First-principles data

According to optB88-vdW, a neutral Si vacancy defect (Vac(Si)) (site 2 of 2) in Sn5Ge5Si2 [Cm] (36-atom simulation cell) (remark: doubtful: a label or description may not fit the structure that was computed) has a density of electronic states g(E) within roughly 0.4 eV on either side of the Fermi level of 0.206 states/eV per atom.
According to vdW-DF2, Sb replacing Si (Sb(Si)) (site 3 of 3) in Ge3Si3C4 [C2] (site fraction 1/15) has a density of electronic states g(E) within roughly 0.4 eV on either side of the Fermi level of 0.103 states/eV per atom.
At the r²SCAN+SOC level, Ta replacing Ti (Ta(Ti)) (site 1 of 3) in Ti10Ga6C [P-31m] (with 10% tantalum) shows a density of electronic states g(E) within roughly 0.4 eV on either side of the Fermi level of 0.778 states/eV per atom.
At the PBEsol level, Nb4AlGeC2 [P-6m2] shows a density of electronic states g(E) within roughly 0.4 eV on either side of the Fermi level of 0.415 states/eV per atom.
According to r2SCAN, FeCo6NiPd [Cm] has a density of electronic states g(E) within roughly 0.4 eV on either side of the Fermi level of 0.804 states/eV per atom, a degree of spin polarisation around EF of -67.38 %, a maximum local spin moment of 2.996 μB and an alloy formation enthalpy from the C2/m parent compounds FeCo6Pd2 and FeCo6Ni2 of 3.252 meV/atom.
At the PBEsol level, Br replacing Se (Br(Se)) (6-fold site) in Nb6SnSe8 [P-3] (site fraction 1/16) (remark: doubtful: the average over energy may be far from the value at the Fermi level itself, and can even change the other way) shows a density of electronic states g(E) within roughly 0.4 eV on either side of the Fermi level of 0.362 states/eV per atom.
At the r2SCAN level, ScNbPd14 [P4/mmm] shows a density of electronic states g(E) within roughly 0.4 eV on either side of the Fermi level of 0.921 states/eV per atom.
According to optPBE-vdW, Mg2PdAu6 [C2/m] has a density of electronic states g(E) within roughly 0.4 eV on either side of the Fermi level of 0.291 states/eV per atom.
According to HSE06, Ni substituting for Cu in Mn2Pd5Cu [I4/mmm] (1 in 4) has a density of electronic states g(E) within roughly 0.4 eV on either side of the Fermi level of 0.363 states/eV per atom, a degree of spin polarisation around EF of -21.44 %, a net μ_spin per cell of 39.81 μB and a maximum local spin moment of 4.471 μB.
At the vdW-DF-cx level, Sc4TeSe [Cmcm] shows a density of electronic states g(E) within roughly 0.4 eV on either side of the Fermi level of 0.894 states/eV per atom.
At the HISS level, BaLaTe2 [R3m] shows a density of electronic states g(E) within roughly 0.4 eV on either side of the Fermi level of 0.477 states/eV per atom.
At the revTPSS level, NaCl-type LuBi shows a density of electronic states g(E) within roughly 0.4 eV on either side of the Fermi level of 0.175 states/eV per atom.
According to r²SCAN+SOC, RuIr6Ga [P4/mmm] has a density of electronic states g(E) within roughly 0.4 eV on either side of the Fermi level of 0.680 states/eV per atom.
According to r²SCAN+SOC, Ga substituting for In in La3Ir8In [R3m] (1 in 4) has a density of electronic states g(E) within roughly 0.4 eV on either side of the Fermi level of 0.833 states/eV per atom.
According to r²SCAN+SOC, a neutral native Pd interstitial (Pd(i)) in Pd13Tl9 [P-3m1] (44-atom simulation cell) has a density of electronic states g(E) within roughly 0.4 eV on either side of the Fermi level of 0.356 states/eV per atom.
According to PBEsol, a neutral O interstitial in V5B2Ge [I4/mcm] (32-atom cell) has a density of electronic states g(E) within roughly 0.4 eV on either side of the Fermi level of 0.458 states/eV per atom.
According to vdW-DF3-opt2, AlB2-type NbB2 [P6/mmm] has a density of electronic states g(E) within roughly 0.4 eV on either side of the Fermi level of 0.335 states/eV per atom.
At the SOGGA level, rutile-type RuO2 shows a density of electronic states g(E) within roughly 0.4 eV on either side of the Fermi level of 0.681 states/eV per atom.
According to r²SCAN+rVV10, Sc3PtGa2Al3 [P-62m] has a density of electronic states g(E) within roughly 0.4 eV on either side of the Fermi level of 0.252 states/eV per atom.
According to r2SCAN, a neutral Si vacancy defect (Vac(Si)) in La2Ag2SiSn [P3m1] (24-atom simulation cell) (remark: doubtful: the cells may differ in a second way, such as a distortion that only some of them made, so their differences needn't come from the stated change) has a density of electronic states g(E) within roughly 0.4 eV on either side of the Fermi level of 0.443 states/eV per atom.
According to r2SCAN, ScPt12Sn3 [P4/mmm] has a density of electronic states g(E) within roughly 0.4 eV on either side of the Fermi level of 0.419 states/eV per atom.
At the AM05 level, MgLa2Au3Ga4 [P-4m2] shows a density of electronic states g(E) within roughly 0.4 eV on either side of the Fermi level of 0.517 states/eV per atom.
At the OFR2 level, Pb2TiNbO6 [P4/mmm] shows a density of electronic states g(E) within roughly 0.4 eV on either side of the Fermi level of 0.271 states/eV per atom.
According to vdW-DF-cx, a neutral Ru vacancy (next to 4 Rh and 8 Ru) in Ru2RhPt [P4mm] (32-atom cell) has a density of electronic states g(E) within roughly 0.4 eV on either side of the Fermi level of 1.191 states/eV per atom.
According to HISS, Sr4Zn [I4/mmm] has a density of electronic states g(E) within roughly 0.4 eV on either side of the Fermi level of 0.904 states/eV per atom.
At the HSE03 level, a neutral N vacancy defect (Vac(N)) in Zr3PtN [Cmcm] (30-atom simulation cell) shows a density of electronic states g(E) within roughly 0.4 eV on either side of the Fermi level of 0.486 states/eV per atom.
At the r2SCAN level, Rh replacing Co (Rh(Co)) in HfCo2B2 [I4/mmm] (with 10% rhodium) shows a density of electronic states g(E) within roughly 0.4 eV on either side of the Fermi level of 0.388 states/eV per atom.
According to vdW-DF3-opt1, Zn substituting for Ru in B2 TiRu [Pm-3m] (1 in 16) has a density of electronic states g(E) within roughly 0.4 eV on either side of the Fermi level of 0.373 states/eV per atom.
According to r2SCAN, Y4GeBiTe2 [P2/m] has a density of electronic states g(E) within roughly 0.4 eV on either side of the Fermi level of 0.286 states/eV per atom, a Hill-averaged shear modulus GH of 39.76 GPa, a modulus of elasticity (Hill average) of 98.38 GPa, a νH of 0.237, an isotropic aggregate VP of 4.264 km/s and a S-wave velocity of the polycrystalline material of 2.503 km/s.
According to HSE06, neutral antisite Ti on the Nb sublattice (Ti(Nb)) in TiHf2NbC4 [R3m] (32-atom simulation cell) has a density of electronic states g(E) within roughly 0.4 eV on either side of the Fermi level of 0.157 states/eV per atom.
At the r2SCAN level, a neutral Ag vacancy defect (Vac(Ag)) in Pt7Ag [Fm-3m] (32-atom simulation cell) shows a density of electronic states g(E) within roughly 0.4 eV on either side of the Fermi level of 1.131 states/eV per atom.
According to r2SCAN, Ru replacing Co (Ru(Co)) (next to 10 Co and 2 Nb) in NbCo5 [C2/c] (site fraction 1/30) has a density of electronic states g(E) within roughly 0.4 eV on either side of the Fermi level of 0.964 states/eV per atom, a degree of spin polarisation around EF of -52.39 %, a net μ_spin per cell of 40.37 μB and a maximum local spin moment of 1.702 μB.